{"formula": "clean Si(001)-2×1", "case": "reaction GeH4(g) → GeH3* + H* (dissociative adsorption) at the two atoms of one dimer (bare Si and bare Si), 2.36 nm² cell", "xc": "RPBE//r2SCAN+rVV10", "remark": "not checked against measurements", "precursor-state adsorption energy before reaction (negative = bound) [eV]": -0.04, "E(product) − E(separated reactants) [eV]": -1.77}
{"formula": "ZrSi2", "sg": "Cmcm", "case": "randomly placed interstitial O atoms, 2.9 per 100 lattice sites", "xc": "GGA-PBEsol", "crystallographic density Dx [g/cc]": 4.93, "volumetric strain with respect to the ideal crystal with an equal number of sites (error bar of at least 0.5 percentage points) [%]": 2.4}
{"formula": "monoclinic hafnia", "case": "interstitial hydrogen (Hᵢ) diffusion, path: the lowest for long-range travel within one plane, charge +1", "xc": "HSE06 hybrid DFT", "remark": "a rival form or path lies close; not checked against measurements", "ΔP_min, lowest principal value of the transition-state elastic dipole tensor less the orientational average of the ground-state one (P > 0 for expansion) [eV]": -4.2, "middle eigenvalue of ΔP = P_saddle − ⟨P_ground state⟩, with ⟨ ⟩ the average over orientations (positive for lattice expansion) [eV]": 1.6, "ΔP_max, largest principal elastic dipole of the transition state after subtracting the orientation-averaged ground-state dipole (positive for dilatation of the crystal) [eV]": 6.6}
{"formula": "wz-GaN:Mg,Ti with 4.17% Mg and 4.17% Ti as percentages of all cation sites", "case": "stress-free, one quasi-random Ga44Mg2Ti2N48 cell, uniform polarization reversal through the layered hexagonal structure", "xc": "HSE06 on r2SCAN+rVV10 geometries", "remark": "not checked against measurements", "polarization switching barrier [meV per formula unit]": 427.1}
{"formula": "the reaction N2H4* → NH2NH* + H* on Ir(111) precovered with 7.8 NH per nm²", "case": "1.03 nm² cell", "xc": "optB88-vdW//rev-vdW-DF2", "remark": "the same calculation in rev-vdW-DF2 missed its lab check on clean surfaces' barriers; any barrier to entering the layer is left out", "Ea,app (from the gas-phase reactant) [eV]": 0.17}
{"formula": "adlayer of MoCp on Mo(321)", "case": "1.67 nm² cell", "xc": "rev-vdW-DF2", "work function at a coverage of 2.4 per nm² [eV]": 3.68, "mean net charge per adsorbate from Bader analysis, coverage 2.4 per nm² [e]": -0.19, "work function at a coverage of 3.6 per nm² [eV]": 3.55, "mean net charge per adsorbate from Bader analysis, coverage 3.6 per nm² [e]": -0.32, "work function at a coverage of 4.2 per nm² [eV]": 3.57, "mean net charge per adsorbate from Bader analysis, coverage 4.2 per nm² [e]": -0.31}
{"formula": "reaction of adsorbed TiF₄ with adsorbed H to form adsorbed TiF₃ and adsorbed HF on the Al-terminated (110) facet of Al₃Ti", "xc": "harmonic transition-state theory on rev-vdW-DF2", "remark": "this method missed its lab check on barriers; the saddle is only one stage's, and another may be higher; DFT didn't follow the whole path", "log10 of the forward rate coefficient in s⁻¹ per surface site at 200 °C, for unit coverages of the reactants": -10.6, "log10 of the forward rate coefficient in s⁻¹ per surface site at 300 °C, for unit coverages of the reactants": -6.1, "log10 of the forward rate coefficient in s⁻¹ per surface site at 400 °C, for unit coverages of the reactants": -2.9, "log10 of the reverse rate constant in s⁻¹ at 300 °C, per site at unit coverages": 11.2}
{"formula": "amorphous In-Ga-Zn oxide (In:Ga:Zn = 1:4:1)", "case": "Ga atom (bonded to 4 O; 2.62 Å from the defect) at an O vacancy (charge +2; the missing O was bonded to 1 In and 2 Ga; nearest metals Ga at 2.6 Å, In at 2.7 Å, Ga at 3.1 Å, Ga at 3.3 Å and Zn at 3.4 Å)", "xc": "r2SCAN meta-GGA", "remark": "not checked against measurements; a learned potential made the glass; includes a lasting rearrangement of the glass; without the cell's charged background, about 0.2 eV higher per unit of positive charge; with the core hole its sign may differ", "initial-state ΔBE(Ga 1s) vs. the Ga mean in the defect-free film [eV]": 0.91, "initial-state Ga 1s core-level binding energy shift relative to the same atom in the defect-free structure [eV]": 0.21}